- cobalt in P63/mmc, cleavage fracture on a (0001) plane decorated with Ge_Co substitutional defects, 4.78 Ge per nm² or 1 per 4 primitive cells of the plane, neutral cell, cut between atomic planes 1.98 Å apart: DFT (PBEsol) unrelaxed E_sep (opening δ = 2.2 Å) 4.083 J m⁻², unrelaxed cleavage energy at full separation 4.364 J m⁻²